| formula | system | functional | remark | result |
|---|---|---|---|---|
| H-terminated Si(111) except at the reaction site | reaction SiCl4(g) → SiCl3* + Cl* (dissociative adsorption) at two neighbouring top atoms (bare Si and bare Si), surface supercell of 1.15 nm² | HSE06-D3(BJ)//r²SCAN+rVV10 | not checked against measurements | adsorption energy of the reactant before it reacts (negative values mean binding) -0.53 eV; energy change on going from the separated reactants to the product -2.89 eV |
| α-cristobalite SiO2(101) with 4.9 F per nm² | ligand transfer F* + HCl → Cl* + HF, which hands Cl to a top Si atom (originally bonded to 3 O and 1 F), 1.63 nm² cell | ωB97M-V//r²SCAN+rVV10 | not checked against measurements | ΔE_ads before reaction (negative if bound) -0.20 eV; energy of the separated products relative to the separated reactants 0.50 eV; energy of the adsorbed products relative to the separated reactants, before desorption 0.30 eV; energy change on desorption of the gaseous product 0.20 eV |